First-principles data

compound	symmetry	theory	density of electronic states at εF [per eV per atom]
Pd7CuAs2	I4/mmm	r²SCAN	0.39
Y4CBi2	I4/mmm	r2SCAN+rVV10	0.75
Sc₆CO₂N₂	C2/m, No. 12	r²SCAN	0.28
YZrCu	P4/nmm, No. 129	r²SCAN	0.53
Y₃IrAl₃Ge₂	P6̄2m, No. 189	r²SCAN	0.24
Ti2Rh9Zn	P4/mmm	r²SCAN	0.96
Sc₆AuC₄	Cmcm, No. 63	r²SCAN	0.29
Zr₄Ta₃	P6/mmm, No. 191	r²SCAN	1.29
Ti₃Ni₂Al	Pmc2₁, No. 26	r²SCAN	0.59
Ca6Mg2O	Fm-3m	r²SCAN	0.87
Zr₅AgIn₃	P6₃/mcm, No. 193	r²SCAN	0.94
LaFeCo₃B	P6/mmm, No. 191	r²SCAN	0.74